Computed values

Compound & Space group & Method & Remark & E$_{form}$ [eV atom⁻¹] \\
\hline
MoW$_8$Ir$_3$Pt$_3$Al$_9$ & P1, #1 & DFT (PBEsol) & - & -0.14 \\
VMo$_4$ & R-3m, #166 & DFT (PBEsol) & - & -0.09 \\
Li6Ce2BiAs3 & Cm & DFT (r2SCAN) & doubtful: it includes the strain energy of another functional's geometry & -0.98 \\
Hf4TaMo3Ge4 & Pm & MACE-MPA-0 (machine-learned potential) & - & -0.57 \\
Mg$_4$ZnSTeSe$_3$ & P1, #1 & DFT (r2SCAN) & - & -1.27 \\
ordered InTe$_{0.5}$Se$_{0.5}$ & R-3m, #166 & DFT (PBEsol) & - & -0.35 \\
Pd$_6$Ge$_2$As & P-62m, #189 & DFT (PBEsol) & - & -0.52 \\
ScRhGe & P-62m, #189 & r2SCAN+SOC & - & -1.06 \\
Ag2Cu7 & I4/mmm & r2SCAN+SOC & doubtful: it includes the strain energy of another functional's geometry & 0.05 \\
ordered Ge$_{0.375}$Sn$_{0.625}$ & Fmm2, #42 & SevenNet-l3i5 (machine-learned potential) & - & 0.03 \\
IrRh$_4$ & I4/m, #87 & PET-OMAD-S (machine-learned potential) & - & -0.02 \\
Ag$_5$Cu$_4$ & P31m, #157 & N12 & doubtful: it includes the strain energy of another functional's geometry & 0.09 \\